## AgGeAsO5 (C2/c), neutral As vacancy, 32-atom cell
DFT (r2SCAN) results
maximum spin magnetic moment on a single atom: 0.511 Bohr magnetons

## NaAl₁₁N₁₂ (R3), distant dopant pair
SOGGA results
remark: doubtful: the cells may be in different spin or electronic states, so their differences needn't come from the stated change
maximum spin magnetic moment on a single atom: 0.036 Bohr magnetons

## VTeSe₄ (C2/m)
HSE06+D3(BJ) results
maximum spin magnetic moment on a single atom: 1.724 Bohr magnetons

## Zr₂CoPt₃Si₄ (P4̄m2)
DFT (r2SCAN) results
remark: doubtful
maximum spin magnetic moment on a single atom: 0.528 Bohr magnetons

## TlFeBr4 (Pnna), (001) surface, 5.1 Å film
DFT (r2SCAN) results
remark: not the ground state
maximum spin magnetic moment on a single atom: 3.856 Bohr magnetons

## delafossite YCuO2 (R-3m), Sb substituting for Cu, 1 in 7
hybrid DFT (HSE06) results
remark: doubtful: the result may have an error that comes from the set-up or the analysis
maximum spin magnetic moment on a single atom: 0.315 Bohr magnetons

## CoSnF₆(101̄0) surface (R3̄), thickness t = 4.5 Å
DFT (PBEsol) results
maximum spin magnetic moment on a single atom: 2.478 Bohr magnetons

## Sc₇NiI₁₂ (R3̄)
r2SCAN+rVV10 results
maximum spin magnetic moment on a single atom: 0.571 Bohr magnetons

## CmO₂ (Fm3̄m)
PBEsol+U+SOC results
maximum spin magnetic moment on a single atom: 6.164 Bohr magnetons
magnitude of the largest atomic orbital magnetic moment: 0.329 Bohr magnetons

## YBiCl6 (C2), S substituting for Cl (site 2 of 3), 1 in 24
r2SCAN+D3(BJ) results
remark: doubtful
maximum spin magnetic moment on a single atom: 0.751 Bohr magnetons

## SrRuCoO₆ (P312)
DFT (PBEsol) results
maximum spin magnetic moment on a single atom: 0.614 Bohr magnetons

## MnC₂O₆ (R3̄)
HISS results
maximum spin magnetic moment on a single atom: 2.842 Bohr magnetons

## Mg2VO3 (C2/m), neutral Mg-on-V antisite, 48-atom cell
SCAN0 results
maximum spin magnetic moment on a single atom: 2.604 Bohr magnetons

## CoCrS₂Br₂ (P2₁/m), atomically thin sheet, 2L
HSE03 results
maximum spin magnetic moment on a single atom: 3.103 Bohr magnetons

## H₈CdCuO₄Cl₄ (P1̄)
DFT (r2SCAN) results
maximum spin magnetic moment on a single atom: 0.637 Bohr magnetons

## Cs₂TlVF₆, (110)-oriented slab, approx. thickness 13 Å, Br instead of the outermost F
DFT (PBEsol) results
maximum spin magnetic moment on a single atom: 1.669 Bohr magnetons